First-principles data

A Ga atom (bonded to 5 O; 3.84 Å from the defect) at an O vacancy (charge +2; the missing O was bonded to 1 In, 2 Ga and 1 Zn; nearest metals In at 2.4 Å, Ga at 2.5 Å, Zn at 2.7 Å, Ga at 2.8 Å and Zn at 3.2 Å) in amorphous InGaZnO_x (In/Ga/Zn molar ratio 1/4/1) was studied in r2SCAN (remark: not checked against measurements; a learned potential made the glass; includes a lasting rearrangement of the glass; without the cell's charged background, about 0.2 eV higher per unit of positive charge; with the core hole its sign may differ), where its initial-state Ga 1s binding energy relative to the average for gallium in the defect-free film equals -0.11 eV and its initial-state ΔBE(Ga 1s) vs. the same atom without the defect equals -0.13 eV.